{"compound": "monoclinic HfO2(001) on amorphous SiO2", "system": "Hf atom (bonded to 4 O at 1.95 to 2.24 Å and 1 Hf at 3.16 Å; 1.7 Å from the defect's centre; 1.0 Å into the monoclinic HfO2 from the interface) at an O vacancy (charge -1; spin moment 1 μB; 0.8 Å into the monoclinic HfO2 from the interface) in a stack", "method": "PBEsol ΔSCF on HSE06 geometries", "remark": "atoms' shifts narrowly missed their lab check; one small model of the interface; the frozen core made Hf's shifts 21% too large in test molecules", "initial-state part of the Hf 4f shift (relative to the mean line inside the monoclinic HfO2 without the defect) [eV]": -0.82}